DFT results

* Al2NaKSb8 in Pmn21, #31, temperature: 300: Boltzmann equation in r2SCAN+rVV10 mean lattice thermal conductivity at 300 K by the Boltzmann equation in r2SCAN 0.89 W/(m K), lattice thermal conductivity in its worst direction at 300 K by the Boltzmann equation in r2SCAN 0.42 W/(m K), ratio of the best direction's lattice thermal conductivity to the worst's at 300 K by the Boltzmann equation in r2SCAN 4.23, mean width of the phonons, as a share of their frequency, at 300 K by the Boltzmann equation in r2SCAN 2.82 %, share of the lattice thermal conductivity that is tunnelling between modes at 300 K by the Boltzmann equation in r2SCAN 11.03 %
* HgGe2O5 in C2/c, (111) surface: r²SCAN surface energy 0.70 J/m2
* Cu2BeGeSe4 in I-4, temperature: 300: r²SCAN lattice thermal conductivity in its best direction at 300 K by the Boltzmann equation in r2SCAN 8.04 W/(m K), mean lattice thermal conductivity with one isotope of each element at 300 K by the Boltzmann equation in r2SCAN 8.08 W/(m K), share of the heat-carrying phonons' scattering that is by four-phonon collisions at 300 K by the Boltzmann equation in r2SCAN 12.4 %, free path beyond which half of the heat is carried at 300 K by the Boltzmann equation in r2SCAN 138.9 nm, lattice thermal conductivity along a at 300 K by the Boltzmann equation in r2SCAN 7.94 W/(m K), lattice thermal conductivity along b at 300 K by the Boltzmann equation in r2SCAN 7.94 W/(m K)
* BeSiS3 in C2221, #20, temperature: 300: r²SCAN lattice thermal conductivity along c at 300 K by the Boltzmann equation in r2SCAN 27.30 W/(m K)
* wurtzite gallium mononitride in P63mc, #186, temperature: 500: r²SCAN lattice thermal conductivity along c at 500 K by the Boltzmann equation in r2SCAN 125.42 W/(m K)
* GeB3 in Imma, #74: r²SCAN density 4.10 g/cm³, energy above competing phases -15 meV/atom, cohesive energy 5.63 eV/atom
* BeNiZrB in Cmcm, #63: r²SCAN density 6.15 g/cm³, cohesive energy 5.56 eV/atom, states at Fermi level 0.564 per eV per atom
* Li3LuAt6 in P312: r2SCAN+rVV10 density 6.96 g/cm³, energy above competing phases 36 meV/atom